compound, symmetry, case, method, remark, result
CaSrGe4O10, "P1, triclinic", -, GGA-PBEsol, -, calculated band gap 2.6 eV
Ru6NbTi5, "Immm, orthorhombic", -, r²SCAN, -, lattice constant a 4.360 Å; lattice constant b 6.166 Å; lattice constant c 13.07 Å
TiZrAs2, "P-3m1, trigonal", -, SevenNet-l3i5 (machine-learned potential), without LO-TO splitting, highest zone-center phonon 243 cm-1
Pt2TiZrSi2, "P-4m2, tetragonal", "substitutional N impurity at the Si site (N_Si) (site 2 of 2), 1 of 8 replaced", BEEF-vdW, -, substitution energy 3.6 eV
Pd12ZrSc3, "P4/mmm, tetragonal", "neutral Pd monovacancy (V_Pd) (site 4 of 5), 32-atom supercell, referenced to the pure elements", GGA-PBEsol, -, formation energy 1.9 eV
InSn2SbTe5, "P21, monoclinic", "substitutional Cd impurity at the Sb site (Cd_Sb), 1 of 4 replaced", HSE06, -, calculated widest gap near the Fermi level 0.908 eV; calculated gap between filled and empty levels 0.000 eV
Al7P3As4, "Cm, monoclinic", -, MACE-MPA-0 (machine-learned potential), -, bulk modulus 90 GPa
NiTlO3, "Pnma, orthorhombic", "(001) surface plane, d_slab = 7.8 Å", HISS, -, ionization potential 7.5 eV
Pd5SnSe2, -, "Mn substituting for Pd (10-fold site) in a sheet, 1 in 20", r²SCAN, "doubtful: the moment doesn't fit the electron count, so bands are partly filled on this k-mesh", net spin moment of the cell 4.108 μB; largest spin moment on one atom 4.005 μB
Cd4ZnSe2Te3, Imm2, "(010) surface, 6.6 Å film", r²SCAN, -, electron affinity 3.8 eV
orthorhombic SiAs2, -, -, TASK, -, calculated smallest direct gap 1.859 eV
Pd5Mo, -, "(10-10)-oriented film, film thickness ca. 8 Å, Miller–Bravais indices {11-20} in the underlying hexagonal lattice", r²SCAN, -, density of states within about 0.2 eV of the Fermi level 0.960 states/eV per atom
BaRh2GaAs, I4mm, "P substituting for As, 1 in 5", r²SCAN, -, density of states within about 0.4 eV of the Fermi level 0.305 states/eV per atom
AgPt5Si, "P4/mmm, tetragonal", -, optB88-vdW, -, density of states within about 0.4 eV of the Fermi level 0.730 states/eV per atom
TiZr2Se3Te3, "Cm, monoclinic", "two-dimensional structure, number of layers: 1", r2SCAN+D3(BJ)+SOC, -, density of states within about 0.2 eV of the Fermi level 0.246 states/eV per atom
RbBr2Cl, "P-1, triclinic", "substitutional Se impurity at the Br site (Se_Br) (4-fold site), 1 of 12 replaced", HSE06, doubtful, calculated widest gap near the Fermi level 1.782 eV
InNaK2P2, "C2/c, monoclinic", "substitutional Se impurity at the P site (Se_P), 1 of 8 replaced", r²SCAN, "doubtful: the moment doesn't fit the electron count, so bands are partly filled on this k-mesh", net spin moment of the cell 0.556 μB; largest spin moment on one atom 0.061 μB
Pb6SSeTe4, "P1, triclinic", "neutral Pb-on-Te antisite defect (Pb_Te) (site 4 of 4), 36-atom supercell, referenced to the pure elements", SevenNet-l3i5 (machine-learned potential), -, formation energy 1.6 eV
Au3Sb2, "Pbam, orthorhombic", "(010) surface plane, d_slab = 8.4 Å", HISS+SOC, -, density of states within about 0.2 eV of the Fermi level 0.303 states/eV per atom
CaZnSn, -, "(001) film, about 8 Å thick (on the ordered crystal's own axes), with Cd for the outermost Ca", GGA-PBEsol, -, work function 4.0 eV
CoCrV2, "P4/mmm, tetragonal", "neutral Co-on-Cr antisite defect (Co_Cr), calculated in a cell of 32 atoms", GGA-PBEsol, -, density of states within about 0.4 eV of the Fermi level 1.022 states/eV per atom; spin polarisation near the Fermi level 22.25 %; net spin moment of the cell 9.301 μB; largest spin moment on one atom 0.979 μB
Cu3Si, "C2/m, monoclinic", "substitutional Bi impurity at the Si site (Bi_Si), 1 of 8 replaced", LDA, doubtful: it includes the strain energy of another functional's geometry, substitution energy 2.0 eV
Ag3RhCa4, "R-3m, rhombohedral", -, r²SCAN, -, density of states within about 0.2 eV of the Fermi level 0.470 states/eV per atom
FeRuTi6, "I4/mmm, tetragonal", "(100) surface plane, d_slab = 8.5 Å", r²SCAN, -, work function 4.1 eV
YGa3Al2N6, P2, -, HSE06, -, onset of strong absorption (10 per μm) 4.700 eV; reflectance at 589 nm 15.36 %; refractive index at 589 nm 2.289; extinction coefficient at 589 nm 0.000; refractive index at 193 nm 3.039; extinction coefficient at 193 nm 0.872
AlGa2BAs4, "Cm, monoclinic", "(010) surface plane, d_slab = 7.7 Å", r²SCAN, -, calculated band gap 1.1 eV
Rb2MgCdF6, P4/mmm, "neutral Rb vacancy, 40-atom cell", B3LYP, -, calculated widest gap near the Fermi level 6.198 eV; calculated gap between filled and empty levels 0.000 eV; largest spin moment on one atom 0.110 μB
AlIn5As6, "C2, monoclinic", "neutral As-on-In antisite defect (As_In) (site 4 of 5), calculated in a cell of 36 atoms", DD-r2SCANH, -, calculated gap between filled and empty levels 0.181 eV
Mo5W4Zr, "P4/mmm, tetragonal", -, MACE-MPA-0 (machine-learned potential), -, volume 16 Å³/atom
PdRhSe3, R-3, -, N12, doubtful: it includes the strain energy of another functional's geometry, formation energy -0.3 eV/atom
layered antiperovskite Na4OI2, -, "(100) surface plane, d_slab = 4.6 Å", r²SCAN, -, ionization potential 4.5 eV
CuPd8Ge2, "Immm, orthorhombic", -, HSE06, doubtful: it includes the strain energy of another functional's geometry, formation energy -0.5 eV/atom